Q: What does HSE06-D3(BJ) on r²SCAN+rVV10 geometries give for one Br atom on free-standing monolayer 1H-MoS2 with O in place of one S of the upper face (remark: r2SCAN+rVV10 missed the one such barrier measured; bonds of the sheet break open; new bonds form within the sheet; partly strain, at r2SCAN+rVV10's lattice constant)?
A: The energy at the permeation saddle point (free-atom limit taken as zero) is 7.22 eV, the saddle-point energy for passage through the sheet, referenced to ½ Br2 is 8.37 eV and the ΔETS (permeation, pristine-sheet adatom reference) is 7.95 eV.

Q: What does r²SCAN ΔSCF give for the Li-Si pair (Li_i–Si_Hf) in baddeleyite-type hafnium(IV) oxide (charge +1, atom: Si with 5 O at 1.67 to 1.84 Å and 1 Li at 2.43 Å, part of the defect) (remark: such values missed their lab check; the frozen core may make Si's shifts 10 to 20% too large)?
A: The Si 2p binding energy minus that of silicon substituting for hafnium in charge state 0 is 0.32 eV, the initial-state component of the Si 2p XPS chemical shift, referenced to silicon substituting for hafnium in the 0 charge state is 0.51 eV and the final-state screening term in ΔEB(Si 2p) relative to Si_Hf(q = 0) is -0.19 eV.

Task: estimate the optB86b-vdW on r²SCAN geometries result for Pt diffusion by exchange with a vacancy in RhSi (rhodium monosilicide) [Pnma, No. 62] (at a Si lattice site with a paired Si vacancy, cell axes ordered b < a < c) (remark: the same calculation in r2SCAN missed its lab check; an upper bound).
Answer: diffusion activation energy at constant vacancy concentration 0.19 eV

Q: What does r²SCAN with semicore states give for a Ga atom (bonded to 4 O at 1.81 to 1.87 Å) in amorphous indium gallium zinc oxide with an atomic ratio of In:Ga:Zn = 3:2:1 (no defects, quench #3) (remark: such values missed their lab check; a learned potential made the glass)?
A: The quadrupole interaction constant C_Q of the ⁷¹Ga nucleus is -17.1 MHz.

Q: What does ωB97M-V/SMD//B3LYP-D4 give for the Ti-N bond-breaking reaction in wet etching of an oxidized titanium nitride surface (modeled as the cluster TiF3-NH2) by aqueous H3PO4 (3 extra explicit H2O, [etchant] = 1 M, incoming ligand coordinates to the metal first) (remark: this method missed its lab check; includes the metal's uptake of water; the metal may hold too few waters)?
A: The electronic energy ΔE of the prereaction complex referenced to the free reactants is -169.7 kJ mol⁻¹, the Eel(TS1, Ti-O formation) − Eel(separated reactants) is -138.7 kJ mol⁻¹, the electronic energy of the first intermediate (bond intact, new non-water ligand on the metal) relative to the separated reactants is -152.4 kJ mol⁻¹, the electronic energy of the second transition state (hydrogen transfer) with respect to the isolated reactants is -143.3 kJ mol⁻¹, the electronic energy of the second intermediate (bond intact, new non-water ligand on the metal) relative to separated reactants is -195.6 kJ mol⁻¹ and the electronic energy of the third transition state (Ti–N bond breaking with hydrogen transfer) with respect to the isolated reactants is -141.8 kJ mol⁻¹.

Task: estimate the dielectric-dependent r²SCAN hybrid on r²SCAN geometries result for Y on Ga's site at the threading mixed (a+c) dislocation in GaN [P63mc] (Burgers vector 1/3⟨11-23⟩, line along [0001], glide plane (1-100), lowest core structure found, one defect per 10.4 Å of line) (remark: the same calculation in r2SCAN missed its lab check in Si; may not be converged with the cell's size).
Answer: dislocation binding energy of the defect with charge 0, positive if attractive 2.44 eV

Task: estimate the r²SCAN+rVV10 result for a shorted capacitor of polar (Pca21) Hf0.5Zr0.5O2 (001) between W(110) electrodes (8 cation planes thick, ordered alloy, bcc W strained to fit the film, abrupt single-domain model, polarization counted from cubic fluorite, with Zr in place of all the outermost cations at its top interface, polarized toward the top interface, at the interface that the polarization points toward) (remark: not checked against measurements).
Answer: film–electrode spacing, measured from the outermost cations to the first electrode plane 2.56 Å, buckling of the interfacial electrode plane 0.34 Å, Bader charge per unit area of the electrode half nearer the interface 0.00 e/nm², average Bader charge of the film's outermost O atoms -1.26 e and signed distance from the film's outermost cation plane to its outermost oxygen atom (outward positive) 0.92 Å

Task: estimate the HSE result for the vacancy-F pair (Va_Mg–F_O) in periclase (magnesium monoxide) (charge +1, spin 1, about Cs symmetry, nucleus: O with 5 Mg at 2.13 to 2.24 Å, 2.96 Å from the atom with the most spin) (remark: HSE06, which gave the structure, may spread the hole too far).
Answer: smallest-magnitude principal value of the ¹⁷O hyperfine tensor 31.8 MHz, oxygen-17 hyperfine interaction tensor eigenvalue with the middle absolute value 33.0 MHz, ¹⁷O HFC principal value Aii (greatest in magnitude) -132 MHz and core contribution to the ¹⁷O Fermi contact term 46.4 MHz

Task: estimate the r²SCAN result for an O atom (bonded to 3 In and 1 Ga; 3.08 Å from the defect) at an O vacancy holding one H (charge -1; as H on metal; the missing O was bonded to 4 In; nearest metals In at 2.2 Å, In at 2.3 Å, In at 2.5 Å, In at 2.6 Å and Ga at 3.5 Å) in amorphous indium gallium zinc oxide with an atomic ratio of In:Ga:Zn = 3:1:1 (remark: such values missed their lab check; a learned potential made the glass; it may ionize in a larger cell; metals trap two of the electrons, and in HSE06 such forms are almost never as stable as charge +1).
Answer: ¹⁷O quadrupole coupling C_Q (eQV_zz/h) -1.70 MHz and electric field gradient asymmetry parameter 0.86

Q: What does r²SCAN give for Na/Ga co-doped rocksalt ZnO with 8.33% Na and 8.33% Ga on the cation sites (zero pressure, one Zn40Na4Ga4O48 SQS) (remark: the same calculation in r2SCAN+rVV10 missed its lab check)?
A: The energy relative to the wurtzite-type (B4) structure is 117.7 meV per formula unit.

Q: What does HSE06 at r²SCAN's lattice give for Sc on Si's site next to interstitial O in 4H-SiC [P63mc] (4H polytype, charge -1, Cs symmetry, local vibrational mode: the 2nd highest of 3, mostly of atoms other than the defect's O) (remark: may lie within the host's longitudinal optical band)?
A: The vibrational frequency in the harmonic approximation is 1012 cm-1.

Q: What does r²SCAN give for the 13 non-hydroxyl O atoms (those within 4 Å of the defect) at interstitial H (charge -1; as a hydroxyl; nearest metals Zn at 2.4 Å, Ga at 2.5 Å, Ga at 2.6 Å, Zn at 2.7 Å and Ga at 3.0 Å) in amorphous Ga-Zn oxide (Ga:Zn = 1:1) (remark: not checked against measurements; a learned potential made the glass; metals trap two of the electrons; includes a lasting rearrangement of the glass; without the cell's charged background, about 0.2 eV higher per unit of positive charge)?
A: The mean initial-state O 1s core-level shift (CLS) in binding energy vs. the same atoms without the defect is -0.10 eV.

Q: What does rev-vdW-DF2//r²SCAN+rVV10 give for the reaction H(g) + F* → HF(g) (abstraction by a radical) at a surface Si atom on F-covered Si(111) (1.15 nm² cell) (remark: r2SCAN+rVV10 missed its lab check on barriers)?
A: The forward reaction barrier from the adsorbed state is 0.63 eV, the apparent barrier referenced to separated reactants is 0.58 eV, the Ea,rev (from adsorbed products) is 1.22 eV and the Ea,overall incl. desorption (largest energy increase from any state to a later one) is 0.63 eV.

Task: estimate the DD-r²SCAN result for substitutional K on the Al site (K_Al) in 2H-aluminium nitride (spin state with total moment 1 μB for defect charge -1 and 0 μB for defect charge -2) (remark: such barriers missed their lab check, and real ones can be far lower).
Answer: classical electron capture barrier at charge -1 from the configuration coordinate diagram 2.25 eV, ΔEb for e⁻ capture (Marcus), initial charge state -1 2.36 eV and Marcus barrier height for hole trapping at the defect with charge -2 0.88 eV

Task: estimate the r²SCAN+rVV10 result for wurtzite AlN with 8.33% Mg and 8.33% Hf on the cation sublattice ((0001) film, equibiaxial strain 0%, one SQS realization, cell contents Al40Mg4Hf4N48).
Answer: mean Bader charge on Mg atoms 1.70 e

Task: estimate the binary-encounter-Bethe (BEB) theory on Hartree-Fock orbitals with an ωB97M-V threshold result for gaseous FeCpEt(CO)2 (name: dicarbonyl(cyclopentadienyl)(ethyl)iron) (remark: not checked against measurements).
Answer: total electron ionization cross section at 8 eV 0.0534 Å², total electron ionization cross section at 10 eV 0.522 Å², total electron ionization cross section at 12 eV 1.53 Å², total electron ionization cross section at 15 eV 3.20 Å², total electron ionization cross section at 20 eV 7.23 Å² and total electron ionization cross section at 30 eV 14.5 Å²

Task: estimate the r²SCAN+rVV10 on r²SCAN geometries result for the recoil ejection of F from the surface of fluorinated anatase TiO2(101), with 5.2 terminal F and 5.2 bridging F per nm² (outward normal impulse on an outermost fluorine atom bound to 1 surface titanium atom, 1.16 nm² simulation cell at 0 K) (remark: not checked against measurements).
Answer: energy to remove a neutral F atom to infinity without relaxation 5.63 eV

Task: estimate the r²SCAN result for Ar diffusing interstitially in Ta2N (tantalum heminitride) [P-31m, No. 162] (Ar surrounded by 4 Ta and 3 N at the rate-determining saddle point for three-dimensional diffusion).
Answer: energy ħω of the lower of the two Ar modes transverse to the diffusion path (frozen lattice) 44 meV and energy ħω of the higher of the two Ar modes transverse to the diffusion path (frozen lattice) 59 meV

Q: What does RPBE ΔSCF on r²SCAN+rVV10 geometries give for a C atom (in C6H18N3Ti; bonded to 3 H and N; one of 6 alike) of the adsorbed product of the step Ti(NMe2)4 → Ti(NMe2)3* + NMe2* on bare (111)-oriented copper surface (adsorption density 1.14 nm⁻²) (remark: not checked against measurements; the product may have lower forms)?
A: The core-level C 1s binding-energy shift (relative to C bonded to 3 H and N in gaseous Ti(NMe2)4, a mean over 8 such atoms, after adding the adsorbate-free surface's work function) is -0.61 eV.

Q: What does PBEsol on r²SCAN geometries give for substitutional Zn on the C site (Zn_C) in Mo2C (molybdenum hemicarbide) [Pbcn, No. 60] (element-rich limits at μi = μi(pure element) or where a vacancy formation energy reaches zero, other compounds neglected) (remark: not checked against measurements)?
A: The solution energy of Zn under Mo-rich conditions, relative to bulk Zn is 4.37 eV and the solution energy of Zn under C-rich conditions, relative to bulk Zn is 4.98 eV.

Task: estimate the rev-vdW-DF2 result for gaseous In2(C4H7O3)2(Me)4 (C4H7O3 has SMILES COC(=O)C(C)[O-]) (from the crystal with space group P1, 1 formula unit per primitive cell).
Answer: μ 1.06 D, ⟨In–O⟩ 2.343 Å and ⟨In–C⟩ 2.163 Å

Q: What does PBEsol on rescaled r²SCAN geometries give for a free-standing [100] NW (diameter 0.81 nm) of OsSi (osmium monosilicide) [Pm-3m, No. 221] (12 atoms per unit cell, composition Os6Si6) (remark: functionals differ widely on its moments; its moments gain little, and may vanish with more k-points)?
A: The maximum atomic magnetic moment is 0.00 μ_B.

Task: estimate the LDA result for polar orthorhombic (Pca21) Hf0.5Zr0.5O2 with Ge on 3.12% of the cation sites and Ce on 3.12% of the cation sites (stress-free, one quasi-random Hf15Zr15GeCeO64 cell, single domain, axis 1 the long one and 3 along the polarization as counted from fluorite) (remark: not checked against measurements).
Answer: C44 87 GPa, C55 88 GPa and C66 126 GPa

Q: What does HSE give for substitutional Si on the Al site (Si_Al) in θ-aluminum(III) oxide [C2/m, No. 12] (S = 1/2 center of charge 0 and roughly C1 symmetry, on the Al site coordinated by 4 O at 1.77 Å on average) (remark: this charge is never the stable one)?
A: The sum of Al atomic spin populations is 0.22 electrons, the sum of O atomic spin populations is 0.41 electrons and the sum of Si atomic spin populations is 0.37 electrons.

Q: What does HSE give for an O vacancy with 2 neighboring O replaced by 2 N, near the a-SiO2/a-InGaZnO4 interface (depth in a-SiO2 = 1.6 Å, relative to interface 1) (remark: one site in one model; includes a wider rearrangement of the stack; this method missed its lab check)?
A: The thermodynamic transition level ε(+3/+1) relative to the valence band maximum of amorphous InGaZnO4 is 1.95 eV and the thermodynamic transition level ε(+1/0) relative to the valence band maximum of amorphous InGaZnO4 is 2.17 eV.

Task: estimate the r²SCAN result for an In atom (bonded to 5 O; to 6 O without the defect; 2.61 Å from the defect) at two interstitial H from a split H2 (charge 0; as one H on metal and a hydroxyl; the metals nearest to either H are Zn at 1.8 Å, In at 2.0 Å, Zn at 2.5 Å, In at 2.6 Å and In at 2.6 Å) in amorphous indium zinc oxide with an atomic In:Zn ratio of 2:1 (remark: such values missed their lab check, which had only other elements; a learned potential made the glass).
Answer: ¹¹⁵In C_Q 220 MHz and electric field gradient asymmetry parameter 0.06

Task: estimate the r²SCAN with semicore states result for an O atom (bonded to 3 In at 2.01 to 2.07 Å) in amorphous indium gallium zinc oxide with an atomic ratio of In:Ga:Zn = 5:1:6 (no defects, quench #5) (remark: such values missed their lab check; a learned potential made the glass).
Answer: ¹⁷O quadrupole coupling C_Q (eQV_zz/h) 5.20 MHz

Task: estimate the rev-vdW-DF2 result for Ni in place of one Mo atom 3.0 Å below the Mo(100) surface (remark: this method missed its lab check on pure metals; reference state: run without spin, though it may be magnetic).
Answer: segregation energy ΔE_seg referenced to a like site 4.6 Å beneath the surface (negative values favour this site) 0.02 eV

Q: What does HSE06 (partly with r²SCAN force constants) + T-matrix and Boltzmann transport give for substitutional Mg on the Sn site (Mg_Sn) in cassiterite (tin(IV) oxide) (q = -1, 1 unpaired spin, defect density 1e20 cm⁻³, RTA at 300 K without phonon-carrier scattering) (remark: the same calculation in r2SCAN missed its lab check on dopants that give free carriers; the defect's scattering is probably a little low; leaves out scattering by the defect's spin or reorientation; the change in the bonds probably reaches beyond the atoms calculated)?
A: The ν at 50% cumulative κL is 2.5 THz and the cutoff phonon mean free path for 50% accumulation of κ_lat is 73 nm.

Q: What does rev-vdW-DF2 give for *CHN(CH)CH2CHN → *CHN(CH)CHCHN + *H on the Co/Si-terminated CoSi2(110) facet (remark: this method missed its lab check)?
A: The activation barrier relative to the adsorbed reactant is 0.89 eV.

Task: estimate the r²SCAN result for N_O in amorphous Ga-Zn oxide (Ga:Zn = 1:2) (remark: a learned potential made the glass; not checked against measurements, and a related check on crystals missed; a single hole may be bound too weakly).
Answer: site-to-site standard deviation of the effective correlation energy U 0.47 eV

Q: What does r²SCAN ΔSCF on r²SCAN+rVV10 geometries give for an O atom (in C7H9MgO3; bonded to 2 O) of the adsorbed product of the step O-Mg(EtCp)* + O3 → O-Mg(EtCpO3)* (earlier: Mg(EtCp)2 binds at O-H and loses EtCp as EtCpH) on hydroxylated α-cristobalite SiO2(101) (single silanols, 4.9 OH/nm²) (adsorption density 0.61 nm⁻²) (remark: not checked against measurements; the product may have lower forms; less sure, as electrons probably drifted into a level that the hole pulls down)?
A: The O 1s chemical shift relative to O with 2 O neighbors in gas-phase O3 is -8.39 eV and the final-state effect on the O 1s binding-energy shift with respect to O bonded to 2 O in gaseous O3 is -2.49 eV.